According to MP2 (PySCF, basis: jun-cc-pV(Q+d)Z), the insertion GeH₂ + H₃C–SiH₃ → H₃C–GeH₂–SiH₃ has an energy of the insertion transition state relative to the free reactants of 63.08 kJ/mol.
According to CCSD(T) (Psi4, basis: cc-pV(T+d)Z), the insertion of SiH2 into H3C-SiH2CH3 has an energy of the insertion transition state relative to the free reactants of 51.25 kJ/mol.